Computed values

Task: estimate the HSE06 result for orthorhombic EuZnIn in No. 44 (-0.8% equibiaxial strain in (001)).
Answer: computed band gap E<sub>g</sub> 0.0 eV

Task: estimate the MVS result for titanite-type CaGe<sub>2</sub>O<sub>5</sub> in No. 15 (at 8 gigapascals).
Answer: computed minimum direct band gap 4.325 eV

Q: What does PBEsol give for hexagonal LaCo in No. 194 (+0.5% equibiaxial strain in (0001))?
A: The ε<sub>zz</sub> (z normal to the (0001) plane) is -0.339 %.

Task: estimate the PET-OMat-S (machine-learned potential) result for In4NAsP2 in P3m1.
Answer: bulk elastic modulus 61 GPa

Q: What does PET-MAD-S 1.6 (machine-learned potential) give for tetragonal In<sub>4</sub>BiSe<sub>3</sub> in No. 139?
A: The G<sub>VRH</sub> is 24.12 GPa, the E<sub>VRH</sub> is 63.25 GPa, the elastic constant C<sub>11</sub> is 94.82 GPa, the elastic constant C<sub>12</sub> is 29.68 GPa, the elastic constant C<sub>13</sub> is 36.13 GPa and the elastic constant C<sub>33</sub> is 111.7 GPa.

Q: What does r²SCAN+D3(BJ) give for tetragonal Sb<sub>2</sub>InSn in No. 123 (-3% equibiaxial strain in (001)) (remark: doubtful: the k-mesh, or the interpolation on it, may be too coarse)?
A: The mean density of states in a window of roughly ±0.2 eV centred on E<sub>F</sub> is 0.429 states/eV per atom and the mean carrier speed at the Fermi energy is 10.06 10⁵ m/s.

Task: estimate the MS-B86bl result for tetragonal In<sub>2</sub>AlS<sub>4</sub> in No. 82.
Answer: ΔE<sub>f</sub> -0.6 eV/atom

Task: estimate the SevenNet-l3i5 (machine-learned potential) result for hexagonal TaCo<sub>5</sub> in No. 189.
Answer: ΔE<sub>f</sub> -0.1 eV/atom

Task: estimate the r2SCAN result for monoclinic Sc<sub>6</sub>Si<sub>2</sub>BC in No. 12.
Answer: Sc-site bond length averaged over the 2 nearest neighbours 2.344 angstrom

Task: estimate the r2SCAN result for Fe2Ni5Pd5 in Pmmm (Pmmm order with 33% unlike pairs).
Answer: computed band gap E<sub>g</sub> 0.0 eV

Task: estimate the vdW-DF2 result for tetragonal WAlO<sub>4</sub> in No. 88 (remark: doubtful: it includes the strain energy of another functional's geometry).
Answer: ΔE<sub>f</sub> -2.7 eV/atom

Q: What does r2SCAN give for trigonal In<sub>4</sub>B<sub>2</sub>N<sub>3</sub>As<sub>3</sub> in No. 156?
A: The mean density of states in a window of roughly ±0.4 eV centred on E<sub>F</sub> is 0.231 states/eV per atom.